Crystal & Symmetry & System & Functional & Difference between the largest and the smallest expansion along the cell's axes, from 300 K to 1600 K, in dynamics under a universal potential [10⁻⁶/K] \\
\hline
Sc5Te4 & I4/m & temperature: 1600 & PET-OMat & 3.5 \\
Nb$_5$Cu$_4$Si$_4$ (niobium copper silicide) & I4/m, no. 87 & temperature: 1600 & PET-MAD & 2.2 \\
Y4GeTe3 & Cmmm & temperature: 1600 & PET-MAD & 3.1 \\
HfZr$_5$N$_5$ (hafnium zirconium nitride) & C2/m, no. 12 & temperature: 1600 & PET-MAD & 0.3 \\
Ta4FeGa & P4/mcc & temperature: 1600 & PET-OMat & 4.3 \\
Sc$_3$C$_4$ (scandium carbide) & P4/mnc, no. 128 & temperature: 1600 & PET-MAD & 3.8 \\
Ta$_2$V$_2$C$_3$ (tantalum vanadium carbide) & C2/m, no. 12 & temperature: 1600 & PET-MAD & 3.5 \\
TiGe (titanium germanide) & Pnma, no. 62 & temperature: 1600 & PET-MAD & 16.3 \\
HfTiN2 & R-3m & temperature: 1600 & PET-MAD & 1.4 \\
Zr5CN4 & R-3m & temperature: 1600 & PET-MAD & 0.1 \\